Calculated properties

RPBE//rev-vdW-DF2 gives the surface reaction CH3CH(CH3)NC(CH3)N_ads → CH3CH(CH2)NC(CH3)N_ads + H_ads on CoAl(110), Al/Co termination (remark: not checked against measurements) a surface reaction energy ΔE, each adsorbate in its own cell of 0.13 eV.
transition-state theory on r2SCAN+rVV10 gives the reaction O-H* + HfCpCl3 → O-HfCl3* + CpH (HfCpCl3 = trichloro(cyclopentadienyl)hafnium) at a full inhibitor layer of bis(dimethylamino)dimethylsilane (bound by SiMe2(NMe2)2 + H* → SiC4H12N* + C2H7N; 1.7 per nm²), less one molecule per cell, on a-HfO2 slab with 6.7 surface OH per nm² (1.19 nm² supercell, gas pressure 10 Pa) (remark: not checked against measurements; a higher saddle may lie on the way; an unconfirmed saddle; one patch of a glass that a learned potential made; other bonds change too; with estimated vibrations) an activation energy of the reaction from the adsorbed state, from the local Arrhenius slope at 250 °C of 0.45 eV, a log10 of the frequency factor for reaction of the adsorbed molecule in s⁻¹ at 250 °C of 13.1, a log10(k/s⁻¹) from the adsorbed state at 250 °C of 8.8 and a log10 of the reactive sticking probability at 250 °C of -0.1.
HSE06 on r2SCAN+rVV10 geometries gives Ca-doped polar orthorhombic HfO2 (Pca2₁) with Ca on 3.12% of cation sites and charge-compensating vacancies on 1.56% of O sites (no applied stress, one quasirandom Hf31CaO63 supercell, single-domain homogeneous reversal, Pbcm-mediated, O crossing from one side of the cation planes to the other) a theoretical VBM–CBM gap (at the transition state) of 4.89 eV.
RPBE on r2SCAN+rVV10 geometries predicts that 1T-PtSe2 monolayer, free-standing, with adjacent upper-face and lower-face Se vacancies at minimum separation and one Ru atom (remark: not checked against measurements; leaving the opening costs more) has a penetration barrier through the sheet from the landing site of 0.98 eV.
HSE06 (relaxed in HSE06) predicts that self-trapped holes (a peroxide at charge +2) in amorphous In-Ga-Zn oxide (In:Ga:Zn = 1:4:1) (on atoms within a few Å of an O site at the top of the valence band, originally bonded to Ga at 1.82 Å, Zn at 2.00 Å, In at 2.12 Å) (remark: a learned potential made the glass; not checked against measurements, and a related check on crystals missed; one site in one model) has a transition level ε(+2/0) measured down from the CBM of 2.31 eV, a transition level ε(+2/+1) measured down from the CBM of 2.30 eV, a transition level ε(+1/0) measured down from the CBM of 2.32 eV, a transition level ε(+2/0) measured from the VBM of 0.59 eV, a transition level ε(+2/+1) measured from the VBM of 0.61 eV and a transition level ε(+1/0) measured from the VBM of 0.58 eV.
r2SCAN+rVV10 gives the reaction C2H5* → C2H5(g) (desorption of a radical) at a surface N adatom on otherwise H-terminated GaN(0001)-(2×2) with N adatoms (neighbouring Ga atom carrying H, lateral cell area 1.05 nm²) a length of the N-C bond before it breaks of 1.48 Å.
rev-vdW-DF2//r2SCAN+rVV10 gives the reaction LaI2* + F* + SiI4(g) → LaI3* + SiFI3(g) at a top La atom (originally bonded to 9 F) on LaF3(0001) slab (1.33 nm² slab cell) (remark: not checked against measurements) a reaction energy for uptake of the ligand of -0.48 eV.
rev-vdW-DF2 gives substitutional I on one Si site 0.4 Å below the Si-terminated ZrSi2(021) surface (axes c < a < b, I relaxes off the site) a height h of I above the top atoms of the bare surface of 0.42 Å, a Δr(I) relative to the lattice site of 0.86 Å, a nearest-neighbor I–Zr distance of 3.11 Å, a nearest-neighbor I–Si distance of 3.31 Å, a Bader charge on I of -0.52 e and a maximum host-atom displacement of 0.20 Å.
PBE0-D3(BJ) predicts that the gas-phase reaction Mg(tBu)2 → MgH(tBu) + Me2C=CH2 (remark: not checked against measurements) has an enthalpy of reaction at 298 K of 70.2 kJ mol⁻¹ and a ΔS_rxn at 298 K and 1 bar of 166 J/(mol K).
HSE06 ΔSCF on r2SCAN geometries predicts that an O atom (neighbours Ga at 1.78 Å (which has 4 O), Ga at 1.83 Å (4 O), Zn at 2.00 Å (4 O)) in gallium zinc oxide (amorphous, 1 Ga per 5 Zn) (quenched sample no. 1, free of defects) (remark: not checked against measurements; a learned potential made the glass) has a ΔBE(O 1s) relative to the O mean in the defect-free film of 0.49 eV.
transition-state theory on ωB97M(2)//ωB97M-V with Lindemann falloff gives the gas-phase reaction Co(Me-amd)2 → CoH(Me-amd) + CH3NC(CH3)NCH2 (Me-amd: N,N'-dimethylacetamidinate) (remark: the same calculation in ωB97M-V missed its lab check on main-group rates; the saddle lies below the separated products; a ground state's spin is unsure; a bond opens before this saddle, over an unknown barrier) a log10 of the upper limit to the rate constant in s⁻¹ at 300 °C in 100 Pa of N2 of -4.6.
transition-state theory on r2SCAN+rVV10 (no better than guessing on published processes) predicts that the initial uptake of tricarbonyl(cycloheptatriene)molybdenum after the inhibitor butylphosphonic acid (100 Pa; a layer with a one-molecule gap in each cell wherever it stays) on uncovered TiN(100) compared with amorphous Al2O3 having an OH density of 7.2 nm⁻² (P_prec = 10 Pa) (remark: this method missed its lab check on sticking probabilities; first steps on ideal surfaces, not a film's selectivity; one patch of a glass that a learned potential made; the slab has a lower form; this approach missed its lab check on selectivity; uptake on TiN(100) is rough) has a log10 of the uptake rate on TiN(100) over that on Al2O3 at 150 °C of -16.4.
rev-vdW-DF2 gives the decomposition OH* → H* + O* on the Si-terminated RhSi(011) slab (MnP prototype, axes b < a < c) (remark: this method missed its lab check) a forward barrier E_a,fwd, referenced to the adsorbed reactant of 1.52 eV.
PBE0-D3(BJ)/SMD//B3LYP-D4 with no outer waters gives the formation of trigonal bipyramidal [ReO2Cl2(OH)] (singlet) from distorted octahedral [ReO2Cl2(OH)(H2O)] (singlet) in water (reaction balanced with liquid water) (remark: not checked against measurements) a ΔG° at 25 °C of 15.9 kJ mol⁻¹.
PBEsol predicts that Ti-doped monoclinic HfO2 (P21/c) with 6.25% of cation sites substituted (film constrained in plane to the (111) net of the polar phase, biaxially strained by +3%, own lowest-energy orientation, alloy modeled by one Hf30Ti2O64 SQS) (remark: not checked against measurements) has a shortest lattice parameter of the pseudocubic cell of 4.935 Å, an intermediate edge length of the pseudocubic cell of 5.113 Å and a largest pseudocubic lattice parameter of 5.303 Å.
r²SCAN gives a Ga atom (with a share of the trapped electrons; neighbours O at 1.92, 2.07 and 2.16 Å; H at 1.70 Å; nearest metal Ga at 2.54 Å; 1.17 Å from the defect) at an O vacancy holding one H (charge -1; as H on metal; the missing O was bonded to 2 Ga and 1 Zn; nearest metals Ga at 1.2 Å, Ga at 1.8 Å, Zn at 2.5 Å, Ga at 3.3 Å and Ga at 3.3 Å) in gallium zinc oxide (amorphous, 5 Ga per 1 Zn) (remark: such values missed their lab check; a learned potential made the glass; metals trap two of the electrons, and in HSE06 such forms are almost never as stable as charge +1; the sign means little, as η is near 1) a ⁷¹Ga C_Q of 22.2 MHz and a η_Q of 0.85.
PBEsol gives the wurtzite polymorph of ZnO with Se substituting for 4.17 of every 100 anions (Zn48O46Se2 cell at its equilibrium lattice parameters) (remark: not checked against measurements) an open-circuit longitudinal sound velocity along the c axis of 6.28 km s⁻¹.
HSE06 ΔSCF on r2SCAN+rVV10 geometries gives a surface Al atom (bonded to 3 N; 0.9 Å below the adsorbate-free surface's top heavy atom) beside reacted NF3 (split into N (on N) and 3 × F (on Al)) on bare AlN(10-10) (coverage 1.08 per nm²) (remark: its lab check passed, but had no case like this; its calibration, in a metal, may not carry over; other products may be lower) an Al 2p3/2 core-electron binding energy (CEBE) from the adsorbate-free substrate's vacuum level on a scale anchored to one measured line of 78.18 eV.
r2SCAN+rVV10 gives vacancy-compensated Ga-doped HfO2 (monoclinic, P21/c) with 18.8% Ga on cation sites and 4.69% vacancies on O sites (cell and ions relaxed to zero stress, single Hf26Ga6O61 SQS cell) a mean atomic charge of Ga from Bader analysis of 2.00 e, a mean atomic charge of Hf from Bader analysis of 2.71 e and a mean atomic charge of O from Bader analysis of -1.35 e.
r2SCAN + a Boltzmann size-effect model predicts that AuCu3-type LuGa3 ((001) surface orientation, [100] transport direction, no grain boundaries, purely diffuse surface scattering) (remark: not checked against measurements; its bulk resistivity comes from a calculation that missed its lab check) has a 295 K resistivity of a 5 nm-thick film of 21.2 μΩ cm, a 295 K resistivity of a 10 nm-thick film of 17.0 μΩ cm and a 295 K resistivity of a 20 nm-thick film of 14.7 μΩ cm.
transition-state theory on r2SCAN+rVV10 predicts that Mo(CO)6 adsorbed on a full inhibitor layer of 2,2,6,6-tetramethyl-3,5-heptanedione (enol) (bound by Hthd + OH* → C11H19O2* + H2O; 1.4 per nm²) on a-SiO2 slab with 4.1 surface OH per nm² (in-plane cell area 1.45 nm²) (remark: not checked against measurements; one patch of a glass that a learned potential made; the reference layer relaxed to a lower form; the slab has a lower form; with estimated vibrations) has an Arrhenius activation energy of molecular desorption at 250 °C of 0.43 eV, a log10 of the attempt frequency for molecular desorption in s⁻¹ at 250 °C of 16.4, a common logarithm of k_des in s⁻¹ for the molecularly adsorbed species leaving intact at 150 °C of 11.3, a common logarithm of k_des in s⁻¹ for the molecularly adsorbed species leaving intact at 250 °C of 12.3 and a common logarithm of k_des in s⁻¹ for the molecularly adsorbed species leaving intact at 350 °C of 12.9.
vdW-DF2 predicts that EtCOOH adsorbed on bare NiAl(110) (1.08 intact molecules per nm²) (remark: the same calculation in r2SCAN+rVV10 missed its lab check) has an E_ad (negative values indicate attraction to the surface) of -0.63 eV.
ωB97M-V//ωB97X-D3(BJ) gives the gas-phase dissociative electron attachment e⁻ + HfCl3(NHMe) → HfCl3 + NHMe⁻ (remark: not checked against measurements) a thermochemical threshold at 0 K of 4.03 eV.
r²SCAN predicts that a Ga atom (neighbours O at 1.82, 1.86, 1.86 and 1.86 Å; nearest metal In at 3.04 Å; 4.83 Å from the defect) at an O vacancy (charge +1; the missing O was bonded to 1 In, 2 Ga and 1 Zn; nearest metals Ga at 1.8 Å, Ga at 2.3 Å, In at 2.3 Å, Zn at 2.8 Å and Ga at 3.4 Å) in amorphous 2:3:1 indium-gallium-zinc oxide (remark: not checked against measurements; a learned potential made the glass; this method's Ga and In couplings were 30 to 70% too small in two measured radicals; the isotropic part lacks core polarization; this form is never the stable one in HSE06) has a Fermi contact term of the ⁶⁹Ga nucleus of 48.4 MHz, a smallest-magnitude ⁶⁹Ga A-tensor principal value of 45.9 MHz, a ⁶⁹Ga hyperfine coupling A_yy (intermediate-magnitude principal value) of 46.4 MHz and a largest-magnitude ⁶⁹Ga A-tensor principal component of 52.8 MHz.